First-principles data

| Crystal | Symmetry | Case | Method | Remark | Result |
|---|---|---|---|---|---|
| 4H-SiC | P6_3mc | oxygen incorporated on the carbon sublattice paired with titanium incorporated on the silicon sublattice, 4H polytype, charge +1, spin 1/2, on the hexagonal site of C and the quasi-cubic site of Si, about Cs symmetry, nucleus: Si with 4 C at 1.85 to 1.91 Å, 3.23 Å from the atom with the most spin, mean of 2 alike | DFT-HSE06 | - | Voronoi spin population of the atom 0.006 electrons; s contribution to the site's PAW-sphere spin magnetisation 0.001 electrons; PAW-sphere p spin population of the atom 0.001 electrons |
| monoclinic HfO2 | P21/c | W on Hf's site next to interstitial O, charge -1, spin 1/2, about C1 symmetry, nucleus: W with 8 O at 1.96 to 2.33 Å, part of the defect and with the most spin | DFT-HSE06 | - | Voronoi spin population of the atom 0.774 electrons; s contribution to the site's PAW-sphere spin magnetisation 0.048 electrons; PAW-sphere p spin population of the atom 0.002 electrons; atomic d spin population ρd (PAW sphere) 0.749 electrons |
| diamond cubic Si | Fd-3m | substitutional germanium paired with an interstitial copper atom, charge 0, spin 1/2, about C2v symmetry, nucleus: Si with 4 Si at 2.35 to 2.39 Å and 1 Cu at 2.42 Å, 2.42 Å from the atom with the most spin, mean of 2 alike | PBEsol on HSE06 geometries | probably depends on the cell's size | Voronoi spin population of the atom 0.017 electrons |
| A-type La2O3 | - | zinc incorporated on the lanthanum sublattice, charge +1, spin 1, about Cs symmetry, nucleus: La with 7 O at 2.34 to 2.77 Å, 2.76 Å from the atom with the most spin | DFT-HSE06 | a lower, rearranged state exists | Voronoi spin population of the atom -0.009 electrons; PAW-sphere p spin population of the atom -0.001 electrons; atomic d spin population ρd (PAW sphere) -0.004 electrons; f-electron spin density integrated over the atomic PAW sphere -0.001 electrons |